Computed values

- Be4AgZn (space group F-43m, cubic): GGA-PBEsol volume per atom 10.0 Å³/atom
- ordered Zr0.25Ti1.75N (space group Amm2, orthorhombic), under uniaxial strain of -3% in the [001] direction: GFN1-xTB (tight binding) volume per atom 12.3 Å³/atom
- Na2TaNbO6 (space group R-3): DFT-LDA volume per atom 11.5 Å³/atom
- Cd2MnTe3 (space group Cm), +3% uniaxial strain along [010]: GGA-PBEsol volume per atom 32.5 Å³/atom
- TiVO3 (space group R-3, rhombohedral): PET-OMat-S (machine-learned potential) volume per atom 11.0 Å³/atom
- TaNbO5 (space group P1): GGA-PBE (remark: doubtful: the cell's symmetry or starting geometry may have kept it from a lower structure) volume per atom 14.0 Å³/atom
- CSiO4 (space group P63, hexagonal): GGA-PBEsol volume per atom 11.6 Å³/atom
- LaNi4Ga (space group P-6m2, hexagonal): GGA-PBE volume per atom 15.3 Å³/atom